DFT results

| Formula | Symmetry | Case | Functional | Result |
|---|---|---|---|---|
| CdCuAgSiSe4 | No. 82 | - | r2SCAN meta-GGA | crystal density 5.45 g/cm3; ΔE vs. competing phases 11 meV/atom; E_coh 3.28 eV per atom |
| Cd30TiSe32 | P-43m | - | r2SCAN+rVV10 | crystal density 5.54 g/cm3; ΔE vs. competing phases 39 meV/atom; E_coh 2.80 eV per atom |
| In8RuNi15Mg8 | No. 216 | - | r2SCAN meta-GGA | crystal density 7.54 g/cm3; ΔE vs. competing phases 26 meV/atom; E_coh 3.57 eV per atom; total density of states (TDOS) at E_F 0.52 per eV per atom |
| ordered Mg0.5Cd0.5Te | No. 10 | - | r2SCAN meta-GGA | crystal density 4.62 g/cm3; E_coh 2.60 eV per atom |
| UCa2N3 | No. 12 | - | r2SCAN meta-GGA | crystal density 6.66 g/cm3; ΔE vs. competing phases -52 meV/atom; E_coh 5.58 eV per atom |
| Hf2Lu3N4 | No. 166 | - | r2SCAN meta-GGA | crystal density 12.42 g/cm3; ΔE vs. competing phases 92 meV/atom; E_coh 6.74 eV per atom; total density of states (TDOS) at E_F 0.21 per eV per atom |
| Cd3Zr8Mg2Na2N4 | No. 156 | - | r2SCAN meta-GGA | crystal density 5.50 g/cm3; ΔE vs. competing phases 55 meV/atom; E_coh 4.72 eV per atom; total density of states (TDOS) at E_F 0.36 per eV per atom |
| La3BiO3 | Pnnm | no spin | r2SCAN meta-GGA | crystal density 7.10 g/cm3; E_coh 6.25 eV per atom |
| MgHfB2O6 | No. 148 | - | r2SCAN+rVV10 | crystal density 5.50 g/cm3; ΔE vs. competing phases 4 meV/atom; E_coh 6.92 eV per atom |
| AlIn2As3 | No. 119 | - | r2SCAN+rVV10 | crystal density 5.09 g/cm3; ΔE vs. competing phases 13 meV/atom; E_coh 3.47 eV per atom |
| Mo6PtZn3N2 | R32 | - | r2SCAN meta-GGA | crystal density 10.55 g/cm3; ΔE vs. competing phases 29 meV/atom; E_coh 4.75 eV per atom; total density of states (TDOS) at E_F 0.43 per eV per atom |
| Be3PbO4 | No. 190 | - | r2SCAN meta-GGA | crystal density 5.97 g/cm3; ΔE vs. competing phases 114 meV/atom; E_coh 5.61 eV per atom |